First-principles data

Mg6 N1 Tl2 (Fm-3m) | PBEsol | lowest ω_opt(Γ) (< 0 if imaginary) 62.55 cm^-1
Lu1 Na1 O2 (P6_3/mmc) | N12 | lowest ω_opt(Γ) (< 0 if imaginary) 32.44 cm^-1 | average high-frequency dielectric constant 3.449 | isotropically averaged refractive index n(λ → ∞) 1.857 | signed birefringence (nε − nω) -0.225
Ta2WSiC4 (P3m1), +1.6% biaxial strain in the (0001) plane, other dimensions held | PBEsol | lowest ω_opt(Γ) (< 0 if imaginary) 56.54 cm^-1
Cd2 Cu1 Ga1 Se4 (I-4), -3.6% isotropic strain within the (110) plane | LDA | lowest ω_opt(Γ) (< 0 if imaginary) 41.92 cm^-1
Al4 Bi1 N1 P2 (P-4m2), at the lattice parameters of Al4NP2Sb | HSE06 | lowest ω_opt(Γ) (< 0 if imaginary) 46.11 cm^-1
CuInTe2 (I-42d), +5.4% shear strain between [110] and [001] | PBEsol | lowest ω_opt(Γ) (< 0 if imaginary) 47.57 cm^-1
MgZrAuAg (F-43m) | PBEsol | lowest ω_opt(Γ) (< 0 if imaginary) 84.12 cm^-1 | λe-ph 0.348 | electron mean free path λ (300 K) 7.034 nm
C1 Mo2 Sn1 (P-6m2) | PET-OMAD-S (machine-learned potential) | lowest ω_opt(Γ) (< 0 if imaginary) 93.38 cm^-1
Cs1 P1 Zn1 (P6_3/mmc) | HSE06 | lowest ω_opt(Γ) (< 0 if imaginary) 41.19 cm^-1
ordered GaP0.5Sb0.5 (R3m), -2.4% isotropic strain within the (0001) plane | PBEsol | lowest ω_opt(Γ) (< 0 if imaginary) 35.97 cm^-1
F6 Rb3 Zn1 (P-1) | r²SCAN | lowest ω_opt(Γ) (< 0 if imaginary) 40.42 cm^-1
F4 Pb1 (I4_1/amd) | PBEsol | lowest ω_opt(Γ) (< 0 if imaginary) 80.04 cm^-1 | average high-frequency dielectric constant 3.384 | isotropically averaged refractive index n(λ → ∞) 1.839
Na2SrPbCl6 (R3), +3.38% shear strain between [11-20] and [1-100] | r²SCAN | lowest ω_opt(Γ) (< 0 if imaginary) 62.56 cm^-1 | average high-frequency dielectric constant 2.854 | isotropically averaged refractive index n(λ → ∞) 1.689
2H-WS2 (P6_3/mmc), +3.38% [11-20]/[0001] shear strain | MACE-MPA-0+D3(BJ) (machine-learned potential) | lowest ω_opt(Γ) (< 0 if imaginary) 21.49 cm^-1
Ag2 Be1 Pb1 Se4 (I-4) | r²SCAN | lowest ω_opt(Γ) (< 0 if imaginary) 26.71 cm^-1
pyrite-type SnO2 (Pa-3), +2.25% shear strain between [110] and [001] | rigid-ion Morse (force field) | lowest ω_opt(Γ) (< 0 if imaginary) 123.3 cm^-1
As1 Bi2 In4 P1 (I-4) | r²SCAN | lowest ω_opt(Γ) (< 0 if imaginary) 34.76 cm^-1
Al1 Cu1 In4 Te8 (P-42m) | LDA | lowest ω_opt(Γ) (< 0 if imaginary) 32.85 cm^-1
Au1 Cu1 Ge1 Te4 Zn1 (I-4) | r²SCAN | lowest ω_opt(Γ) (< 0 if imaginary) 34.46 cm^-1
Mo1 Zr5 (C2/m), +1.2% isotropic strain within the (001) plane | r²SCAN | lowest ω_opt(Γ) (< 0 if imaginary) -37.29 cm^-1
Hf1 N1 Sc1 Sn1 (P-3m1) | PBEsol | lowest ω_opt(Γ) (< 0 if imaginary) 64.69 cm^-1 | basal-plane resistivity due to electron-phonon scattering at 300 K 12.97 uOhm cm | ρph(300 K) along c 40.25 uOhm cm | λe-ph 0.275 | electron mean free path λ (300 K) 10.12 nm
Al1 B3 N1 Sb3 (R3m) | r²SCAN | lowest ω_opt(Γ) (< 0 if imaginary) -367.5 cm^-1
orthorhombic Sb2Se3 (Pnma), ε_biax = -3% in the (100) plane, all other strains zero | rVV10 | lowest ω_opt(Γ) (< 0 if imaginary) 17.67 cm^-1
Bi1 Sb1 Sc2 (P6_3/mmc) | PET-OMat-S (machine-learned potential) | lowest ω_opt(Γ) (< 0 if imaginary) 52.64 cm^-1